amorphous Al$_2$O$_3$/amorphous InGaZn$_4$O$_7$ heterostructure, O atom (bonded to 1 H at 0.96 Å, 1 Al at 1.90 Å and 1 In at 2.26 Å; bonded to the added H; 1.2 Å into the amorphous Al2O3 from the interface) at an O vacancy with added 2 H (charge +2; 0.1 Å into the amorphous Al2O3 from the interface) in a stack; PBEsol ΔSCF on HSE06 geometries (remark: atoms' shifts narrowly missed their lab check; one small model of the interface; includes a wider rearrangement of the stack; atoms move off their sites); O 1s chemical shift from the average binding energy in the bulk-like region of the amorphous Al$_2$O$_3$ in the absence of the defect 1.32 eV; O 1s binding energy shift due to initial-state effects, relative to the line averaged over the interior of the amorphous Al$_2$O$_3$ before the defect is introduced 1.53 eV; final-state shift ΔE$_{FS}$(O 1s) vs. the mean line inside a-Al$_2$O$_3$ without the defect -0.21 eV